compound & space group & case & theory & remark & electronic density of states near the Fermi level (within about 0.2 eV) [states/eV per atom] \\
\hline
Pt-Ni-Al compound PtNiAl$_{2}$ & P2$_{1}$, no. 4 & ε$_{biax}$ = +1.6% in the (010) plane & SCAN & doubtful & 0.197 \\